DFT results

formula & space group & functional & remark & ΔE$_f$ [eV per atom] \\
\hline
Be$_2$Zn$_2$SeS$_3$ & C2, No. 5 & BEEF-vdW & - & -0.9 \\
V$_2$TaNbC$_4$ & P2/m, No. 10 & PET-OMat-S (machine-learned potential) & - & -0.5 \\
KNa$_2$Cu$_3$P$_2$ & R$\bar{3}$m, No. 166 & r2SCAN+rVV10 & - & -0.4 \\
Lu6N3S2O & C2/m & DFT-LDA & doubtful: it includes the strain energy of another functional's geometry & -2.3 \\
ellisite (Tl$_3$AsS$_3$) & - & MS0 & - & -0.3 \\
Hg$_2$CdZnTe$_4$ & I$\bar{4}$, No. 82 & DFT (PBEsol) & - & -0.3 \\
Sc8Li3Mg & Cm & DFT-LDA & doubtful: it includes the strain energy of another functional's geometry & 0.1 \\
Y$_2$In$_3$Ga$_3$N$_8$ & P3m1, No. 156 & SCAN & doubtful: it includes the strain energy of another functional's geometry & -0.6 \\
TaRuCoMg & F-43m & r2SCAN meta-GGA & - & -0.2 \\
LiRhGa$_2$ & Fm$\bar{3}$m, No. 225 & AM05 & - & -0.6 \\
SrCaS$_6$ & P$\bar{4}$, No. 81 & r2SCAN+D3(BJ) & - & -1.3 \\
Ge$_{11}$C & P3m1, No. 156 & HSE06 hybrid DFT & - & 0.3 \\
CdHgZn$_3$S$_3$Te$_2$ & Cm, No. 8 & r2SCAN+SOC & doubtful: it includes the strain energy of another functional's geometry & -0.6 \\
SrGaAs & P3m1, No. 156 & PET-OMAD-S (machine-learned potential) & - & -0.7 \\
AgI$_3$ & R$\bar{3}$m, No. 166 & DFT (PBEsol) & - & -0.3 \\
Ca$_2$PdH$_4$ & I4/mmm, No. 139 & WC & - & -0.6 \\